compound & symmetry & method & result \\
\hline
Zn2SnSiAs4 & I-4 & WC & mean atomic volume 23.6 A^3/atom \\
Co3CuAl4 & P3m1 & rVV10 & C13 84.58 GPa; C33 188.2 GPa; C44 36.74 GPa; largest on-site spin moment 1.386 μB; Poisson's ratio (Hill) 0.351; polycrystalline longitudinal sound velocity 5.626 km s⁻¹ \\